DFT results

GGA-PBEsol predicts that a neutral C vacancy (next to 3 Ta and 3 Zr) in ZrTa2C3 (space group P-3m1) (24-atom cell) has a D(E) averaged from about 0.4 eV below to about 0.4 eV above EF of 0.310 states/eV per atom.

GGA-PBEsol gives a (110) slab of fcc copper (5.1 Å thick film) an average nearest-neighbor distance of 2.458 Å, a slab thickness between the outermost nuclei of 3.603 Å and a shortest nearest-neighbor distance of 2.458 Å.

SevenNet-l3i5 (machine-learned potential) gives orthorhombic AgCo₂Ir (space group Pmmm, no. 47) a lowest Γ-point phonon frequency excluding acoustic modes (imaginary reported as negative) of 62.51 cm⁻¹.

GGA-PBEsol gives hexagonal AgCo (space group P6₃/mmc, no. 194) a lowest Γ-point phonon frequency excluding acoustic modes (imaginary reported as negative) of 61.40 cm⁻¹.